Calculated properties

Task: estimate the PET-OMAD-S (machine-learned potential) result for Mg2TiSe4 (space group Fd-3m) (at 1.5 GPa).
Answer: volume 22.6 A^3/atom

Task: estimate the r²SCAN result for Mg4CdZnSe6 (space group P2/m).
Answer: E_form -1.15 eV/atom

Task: estimate the GGA-PBEsol result for Sr4GeS5 (space group I4).
Answer: calculated energy band gap 2.19 eV

Task: estimate the r²SCAN result for Hf4RhIn (space group P4/mmm) (+2.4% biaxial strain in the (001) plane).
Answer: lattice parameter a 3.330 angstrom, unit-cell edge length c 11.11 angstrom, density 12.56 g/cm³, average nearest-neighbor distance 2.961 angstrom, shortest Hf nearest-neighbour distance 2.851 angstrom and first-shell Hf bond distance (max.) 3.330 angstrom

Task: estimate the WC result for TaP (space group R3m).
Answer: average DOS within approximately ±0.2 eV of the Fermi level 0.502 states/eV per atom and mean carrier speed at the Fermi energy 3.755 10⁵ m/s

Q: What does r²SCAN give for ZrGa2-type TiAl2?
A: The average DOS within approximately ±0.2 eV of the Fermi level is 0.397 states/eV per atom.

Task: estimate the GGA-PBEsol result for ordered Ta1.5Nb0.5Cr (space group P4/mmm).
Answer: elastic modulus C33 303.1 GPa, elastic modulus C44 37.36 GPa, Poisson's ratio (Voigt–Reuss–Hill average) 0.397, longitudinal wave velocity of the polycrystalline aggregate 4.607 km/s, speed of sound (shear waves, polycrystal) 1.907 km/s and Debye temperature ΘD from the average sound velocity 258.0 K

Q: What does r²SCAN give for ScIn2Te2S2 (space group Cm)?
A: The volume is 27.1 A^3/atom.

Q: What does GGA-PBEsol give for CaAg2In (space group Fm-3m) (at 1.5 GPa)?
A: The volume is 20.3 A^3/atom.

Task: estimate the r²SCAN result for Hf2IrCu (space group Fm-3m) (on the lattice of Hf2FeCu).
Answer: average nearest-neighbor distance 2.763 angstrom and mean distance d_avg of the 8 nearest atoms from the Ir site 2.763 angstrom

Q: What does GGA-PBEsol give for Na3BrI2 (space group I4/mmm)?
A: The mean clamped-ion dielectric constant is 3.300, the static refractive index n(0) averaged over directions is 1.817 and the extraordinary minus ordinary refractive index is -0.009.

Q: What does HSE12s+SOC give for ordered LuIn0.5Ga0.5N2 (space group Amm2)?
A: The speed of sound (shear waves, polycrystal) is 2.447 km/s and the Debye temperature ΘD from the average sound velocity is 332.2 K.

Q: What does GGA-PBEsol give for YAlO3 (space group Pnma) (-2.4% biaxial strain in the (001) plane, other dimensions held)?
A: The εs is 15.6.
Measurements on unstrained YAlO3 (Pnma) find a static permittivity of 15.7 (at 10 GHz).

Q: What does GGA-PBEsol give for Li2MgBr4 (space group Cmmm) (+1.5% shear strain between [100] and [001])?
A: The lowest zone-center optical phonon frequency (negative if imaginary) is 69.42 cm-1.

Task: estimate the HSE result for VWPd2 (space group Cmmm).
Answer: lowest zone-center optical phonon frequency (negative if imaginary) 73.66 cm-1

Task: estimate the rVV10 result for Ti3Se4Te2 (space group P3m1).
Answer: elastic modulus C33 43.62 GPa, elastic modulus C44 12.34 GPa and Poisson's ratio (Voigt–Reuss–Hill average) 0.257

Task: estimate the RS-DDH result for BaBi2O4 (space group C2/m) (+2.4% biaxial strain in the (100) plane).
Answer: calculated lowest direct band-gap energy E_dir 4.245 eV

Task: estimate the GGA-PBEsol result for VCuPd2 (space group I-4m2).
Answer: E_form -0.17 eV/atom

Task: estimate the r²SCAN result for SrSnZnSb2 (space group Cmc21) (remark: doubtful: it relaxed to a cell whose proportions differ from the given one's by over 8%; without LO-TO splitting).
Answer: ω_max(Γ) 156 cm-1

Q: What does r²SCAN give for BaSrBiBr (space group R-3m)?
A: The εs is 10.8.

Task: estimate the GGA-PBEsol result for RbLi2As (space group R-3m).
Answer: volume 24.9 A^3/atom

Q: What does HSE give for HfZr2 (space group P6/mmm) (-0.5% biaxial strain in the (0001) plane)?
A: The calculated energy band gap is 0.00 eV.
As measured, unstrained HfZr2 (phase not stated) has a band gap of 0 eV (a metal, no gap).

Task: estimate the r2SCAN+D3(BJ) result for HfMoS4 (space group Pm).
Answer: mean distance d_avg of the 6 nearest atoms from the Hf site 2.526 angstrom

Task: estimate the MACE-MPA-0 (machine-learned potential) result for Ti2MoC (space group C2/m).
Answer: lowest zone-center optical phonon frequency (negative if imaginary) 116.5 cm-1